Calculations on Rb3 Sc1 Te6 Y2 in #12 with r2SCAN+rVV10 yield a band center ε_5s − E$_{VBM}$ of occupied Te states of -10.16 eV, a Te 5p orbital occupancy per atom of 4.9 and a band center ε_5p − E$_{VBM}$ of occupied Te states of -1.78 eV. With r2SCAN, we obtain for Cu3PuSe3 in R-3 a band center ε_4p − E$_{VBM}$ of occupied Se states of -4.16 eV. With r2SCAN+rVV10, we obtain for As4 Sn1 Sr3 in #62 a band center ε_4p − E$_{VBM}$ of occupied As states of -2.15 eV. Calculations on Ni3GeSe2S2 in C2 with r2SCAN yield a band center ε_4p − E$_{VBM}$ of occupied Se states of -4.19 eV, a S 3p orbital occupancy per atom of 4.7 and a band center ε_3p − E$_{VBM}$ of occupied S states of -4.86 eV.